C substituting for Si on the film side of the interface between Si and amorphous Ti0.50Si0.50 (sample 7, site 11, coordinated by 7 Ti and 2 Si) | HSE06 with spin–orbit coupling | segregation energy relative to the bulk -0.371 eV | change in electron Schottky barrier height 0.0432 eV